{"compound": "Pt5Al3", "space_group": "Pbam", "system": "Co substituting for Pt (next to 5 Al and 7 Pt), 1 in 20", "method": "PET-OMat-S (machine-learned potential)", "substitution energy [eV]": 0.88}
{"compound": "CsVN2", "space_group": "Fd-3m", "system": "neutral Cs interstitial, 32-atom cell, from the pure elements", "method": "r2SCAN+rVV10", "defect formation energy [eV]": 5.72}
{"compound": "orthorhombic yttrium indium oxide (100)", "system": "5.8-Å-thick slab", "method": "r2SCAN meta-GGA", "surface energy [J/m2]": 1.39}
{"compound": "Al2Ca3Ga4 (010)", "space_group": "C2/m", "system": "8.8-Å-thick slab", "method": "DFT-LDA", "remark": "doubtful: it includes the strain energy of another functional's geometry", "surface energy [J/m2]": 1.15}
{"compound": "Mo7Ta", "space_group": "R-3m", "method": "r2SCAN meta-GGA", "density of states within about 0.2 eV of the Fermi level [states/eV per atom]": 0.446}
{"compound": "SrPt4B", "space_group": "P6/mmm", "system": "neutral Pt vacancy (6-fold site), 36-atom cell, from the pure elements", "method": "r2SCAN+SOC", "defect formation energy [eV]": 0.69}
{"compound": "CaIn4Rh", "space_group": "Pmma", "system": "Zn substitutional on In (next to 2 Ca, 8 In and 2 Rh), 1 out of 16", "method": "HSE06 hybrid DFT", "density of states within about 0.4 eV of the Fermi level [states/eV per atom]": 0.253}
{"compound": "IrMgNiSc", "space_group": "F-43m", "method": "r2SCAN meta-GGA", "volume [Å³/atom]": 15.2}
{"compound": "IrNb", "space_group": "P21/m", "method": "optPBE-vdW", "theoretical band gap [eV]": 0.00, "experiment": "IrNb (phase not stated): band gap 0 eV (a metal, no gap)"}
{"compound": "Rh7Co2", "space_group": "P-31m", "method": "GGA-PBEsol", "remark": "not the ground state", "bulk modulus [GPa]": 268}
{"compound": "BaPtZn", "space_group": "P63/mmc", "method": "optPBE-vdW", "density of states within about 0.2 eV of the Fermi level [states/eV per atom]": 0.442}
{"compound": "BS3Te4Y8", "space_group": "R-3m", "system": "neutral Te vacancy (site 1 of 2), 32-atom simulation cell", "method": "optPBE-vdW", "density of states within about 0.4 eV of the Fermi level [states/eV per atom]": 0.429}